rhombohedral TlIn(11-20) surface in R-3m, no. 166 (7.0 Å thick film) was studied in DFT (r2SCAN), where its WF equals 3.77 eV.
Within hybrid DFT (HSE06), a V_S[0] center (site 4 of 4) in trigonal InGa3S4 in P3m1, no. 156 (32-site supercell) is found to have a calculated largest eigenvalue gap in the neighborhood of the Fermi level of 0.893 eV and a calculated highest occupied to lowest unoccupied eigenvalue gap of 0.893 eV.
Within DFT (PBE), a V_Nb[0] center in cubic BaSrNb2O6 in Fm-3m, no. 225 (30-atom simulation cell, with respect to the elemental phases) is found to have a formation energy of 2.56 eV.
tetragonal SiGe5(100) surface in I-4m2, no. 119 (slab thickness 4.0 Å, H-passivated) was studied in DFT (r2SCAN), where its surface energy referenced to the bulk and molecular H2 equals 0.290 J/m2.
monoclinic Al2Se3(010) surface in Cc, no. 9 (10.0 Å thick film) was studied in PBE0@PBE, where its calculated band-gap energy equals 3.46 eV. As measured, bulk Al2Se3 (α, monoclinic, Cc) has a band gap of 3.1 eV.
A V_Ag[0] center (next to 12 Ag) in trigonal Ag3In in P-3m1, no. 164 (supercell of 36 atoms, under silver-rich conditions) was studied in PET-OMat-S (machine-learned potential), where its formation energy equals 0.80 eV.
Within DFT (LDA), an I_Te center (site 3 of 5) in trigonal Ge2InSbTe5 in P3m1, no. 156 (1 out of 20) is found to have a density of states within about 0.4 eV of the Fermi energy of 0.318 states/eV per atom.
Within MACE-MPA-0 (machine-learned potential), scotlandite (PbSO3) is found to have a formation enthalpy of -1.46 eV/atom. Measurements on PbSO3 (phase not stated) find a formation enthalpy of -669.9 kJ/mol (298 K).